Computed values

Crystal, Case, Theory, Remark, Result
bare Cu(100), "C atom (in C5H5; bonded to H and 2 C, and to 2 Cu of the surface) of reacted MgCp2 (split into C5H5Mg (on Cu) and C5H5 (on Cu)), coverage 0.99 per nm²", r²SCAN+rVV10, other products may be lower, bond length d(C-H) 1.08 angstrom; bond length d(C-C) 1.42 angstrom; d_min(C_ads–Cu_surf) 2.42 angstrom; C-Cu bond length to surface (max) 2.45 angstrom; vertical distance above the highest heavy atom of the adsorbate-free surface 2.2 angstrom
clean Ni(111), "surface Ni atom (bonded to 9 Ni, and to Mo of the adsorbate; level with the adsorbate-free surface's top heavy atom) beside the adsorbed product of the step MoO2Cl2 → MoO2Cl* + Cl*, adsorbed at a surface density of 1.20 × 10¹⁴ per cm²", RPBE ΔSCF on r²SCAN+rVV10 geometries, "its lab check passed, but had no case like this; the product may have lower forms; about the mean of a spin-split line", EB(Ni 2p3/2) − EB(substrate Ni 2p3/2) 0.44 eV